{"compound": "wurtzite GaN", "space_group": "P63mc", "system": "interstitial Co, charge +2, spin 3/2, about C3v symmetry, nucleus: Ga with 4 N at 1.93 to 2.00 Å, 4.04 Å from the atom with the most spin, mean of 3 alike", "method": "HSE", "remark": "the isotropic part lacks core polarization", "A_iso(⁶⁹Ga) [MHz]": 5.18, "axial hyperfine coupling constant b of ⁶⁹Ga (with A∥ = a + 2b) [MHz]": 0.95}